Simulation summary

MgO(100) with 2 Cl substituted for each O at 0.7 per nm², from the bare surface, recoil ejection of MgCl from the surface, collective outward surface-normal recoil of 15.18 eV on MgCl with its co-shared ligands, 4 Mg-O and 3 Cl-Mg substrate bonds, Mg 2.45 Å below the highest atom, 1.41 nm² cell, 0 K, one trajectory
functional: r²SCAN molecular dynamics
vertical displacement of MgCl at 68.51 fs: 3.53 Å
vertical displacement of MgCl at 85.85 fs: 4.03 Å
vertical displacement of MgCl at 106.07 fs: 4.50 Å
vertical displacement of MgCl at 135.38 fs: 5.02 Å